| Formula | Functional | Remark | Electron barrier [eV] | Hole barrier [eV] |
|---|---|---|---|---|
| Rh deposited on Cd2SeTe (110) | r2SCAN with HSE06 band edges | this method failed a lab check: a barrier's change between two contacts on one III–V crystal; this method failed a lab check: a barrier's change between two nitrides or other such compounds on Si or Ge | -0.150 | 1.25 |
| Cu (110)/MgCl2 (0001) interface | r2SCAN+rVV10 with HSE06 band edges | this method failed a lab check: a barrier's change between two metals on one substrate | 1.69 | 5.32 |